{"formula": "Al2ZnSnN4", "sg": "Pm", "xc": "PBEsol", "formation energy per atom [eV per atom]": -0.7}
{"formula": "Ag4Cu3AuSb4", "sg": "I-42m", "xc": "r²SCAN", "formation energy per atom [eV per atom]": 0.1}
{"formula": "Ga5C3N", "sg": "P6_3mc", "xc": "PET-MAD-S 1.6 (machine-learned potential)", "lowest q = 0 optical phonon frequency ν_opt (minus sign if imaginary) [cm-1]": 51.31}
{"formula": "Ru2GaAl", "sg": "P4/mmm", "case": "same cell size and shape as Co2GaAl", "xc": "r²SCAN", "electron-phonon resistivity at 300 K [μΩ·cm]": 5}
{"formula": "KRbLiVTe4", "sg": "I-4", "xc": "PET-MAD-S 1.6+D3(BJ) (machine-learned potential)", "lowest q = 0 optical phonon frequency ν_opt (minus sign if imaginary) [cm-1]": 24.63}
{"formula": "Hf2RuCu", "sg": "Fm-3m", "xc": "HSE06", "D(E) averaged from about 0.2 eV below to about 0.2 eV above E_F [states/eV per atom]": 0.503, "mean Fermi velocity ⟨v_F⟩ [10⁵ m/s]": 4.156}
{"formula": "Ba4CuZn", "sg": "P4/mmm", "case": "same cell size and shape as Ba4AgZn", "xc": "PBEsol", "theoretical E_g [eV]": 0.0}
{"formula": "LiCu2Sb2", "sg": "I4/mmm", "xc": "r²SCAN", "D(E) averaged from about 0.2 eV below to about 0.2 eV above E_F [states/eV per atom]": 0.215}
{"formula": "GeSiC2", "sg": "P-4m2", "xc": "mBEEF", "volume per atom [Å3/atom]": 11}
{"formula": "Po3SeS5", "sg": "P1", "xc": "r2SCAN+D3(BJ)", "remark": "doubtful", "CBM effective mass [m_e]": 0.34}
{"formula": "RbNaTeCl6", "sg": "P312", "case": "ε_[1-100] = -3.6%, uniaxial", "xc": "PBEsol", "total energy per atom referenced to zero strain [meV/atom]": 1.163, "uniaxial stress (+ tensile, − compressive) [GPa]": -0.304}
{"formula": "Nb4SnC2P", "sg": "P-6m2", "xc": "PBEsol", "remark": "doubtful: the average over energy may be far from the value at the Fermi level itself, and can even change the other way", "D(E) averaged from about 0.2 eV below to about 0.2 eV above E_F [states/eV per atom]": 0.418}
{"formula": "Li3AgI4", "sg": "I-42m", "xc": "SevenNet-0 (machine-learned potential)", "remark": "without LO-TO splitting", "maximum zone-center phonon frequency (no LO-TO splitting) [cm-1]": 273}
{"formula": "La2O2Se", "sg": "I4/mmm", "case": "(001) biaxial strain, ε = -1%", "xc": "r²SCAN", "lowest q = 0 optical phonon frequency ν_opt (minus sign if imaginary) [cm-1]": 78.90, "mean κ_lat (T = 300 K) [W/(m K)]": 10.19, "lattice thermal conductivity perpendicular to the c axis at 300 K [W/(m K)]": 12.64, "lattice thermal conductivity κ_L along c at 300 K [W/(m K)]": 5.282, "isotopically pure lattice thermal conductivity κ_pure at 300 K, averaged over x, y and z [W/(m K)]": 10.40}
{"formula": "Ni2CuAl", "sg": "Fm-3m", "xc": "MACE-MPA-0 (machine-learned potential)", "remark": "without LO-TO splitting", "maximum zone-center phonon frequency (no LO-TO splitting) [cm-1]": 300}
{"formula": "Li2BaS2", "sg": "I4/mmm", "xc": "HSE06", "crystallographic density D_x [g/cm^3]": 3.556, "average nearest-neighbor distance ⟨d_NN⟩ [Å]": 2.611, "lattice constant a [Å]": 3.954, "c lattice constant [Å]": 12.86, "⟨d_NN⟩ (S site, 4-fold coordination) [Å]": 2.433}